Calculated properties

We ran RPBE on Mo cluster with 4 atoms on Co(0001) (remark: the same calculation in r2SCAN+rVV10 missed its lab check; reactions weren't searched for, so a lower one may exist) and found that its energy of a form that breaks surface bonds, relative to the lowest intact form is 0.05 eV.